* LiMnBO3 in P-6, Pb substituting for Li, 1 in 6: GGA-PBEsol (remark: not the ground state) total magnetic moment per cell 29 Bohr magnetons, maximum site-projected spin moment 4.144 Bohr magnetons
* Pb$_{8}$SSe$_{7}$ in Pmmm, orthorhombic, neutral vacancy on the Pb sublattice (site 4 of 4), 32-atom cell: BLYP (remark: doubtful: the moment doesn't fit the electron count, so bands are partly filled on this k-mesh) total magnetic moment per cell 0.715 Bohr magnetons, maximum site-projected spin moment 0.051 Bohr magnetons
* InZnPS in R3m, rhombohedral, Ga on the Zn site, 1 in 7: r²SCAN total magnetic moment per cell 0.926 Bohr magnetons, maximum site-projected spin moment 0.228 Bohr magnetons
* RbICl in P-1, Ba substituting for Rb, 1 in 10: vdW-DF-C09 total magnetic moment per cell 1 Bohr magnetons, maximum site-projected spin moment 0.447 Bohr magnetons
* SeO2 in Pmc21, Au substituting for Se (site 2 of 2), 1 in 8: rVV10 total magnetic moment per cell 1 Bohr magnetons, maximum site-projected spin moment 0.343 Bohr magnetons
* Sn$_{3}$Br$_{2}$I$_{4}$ in P-3m1, trigonal, neutral vacancy on the I sublattice (site 2 of 2), 36-atom cell: r²SCAN total magnetic moment per cell 1 Bohr magnetons, maximum site-projected spin moment 0.123 Bohr magnetons
* Mg2Nb2O7 in P-1, neutral Nb interstitial, 44-atom cell: AM05 total magnetic moment per cell 1 Bohr magnetons, maximum site-projected spin moment 0.501 Bohr magnetons
* Tl$_{2}$Li$_{3}$Br$_{5}$ in C2/m, monoclinic, neutral vacancy on the Br sublattice (site 3 of 3), 30-atom cell: LDA (remark: doubtful: the moment doesn't fit the electron count, so bands are partly filled on this k-mesh) total magnetic moment per cell 0.852 Bohr magnetons, maximum site-projected spin moment 0.099 Bohr magnetons